Calculated properties

Crystal & Functional & Remark & Result \\
\hline
monoclinic SrSiO3 (10-1) covered by orthorhombic Cu2GeTe3 (101) & r²SCAN+rVV10 with HSE06 band edges & this method failed a lab check: a barrier's change between two metals on one substrate & electron injection barrier 2.69 eV; hole injection barrier 3.77 eV \\
rhombohedral Cs2O (0001)/rhombohedral Al2O3 (0001) stack & r²SCAN+rVV10 with HSE06 band edges & - & valence-band edge of the film above that of the substrate 4.43 eV; conduction-band edge of the film above that of the substrate -1.50 eV \\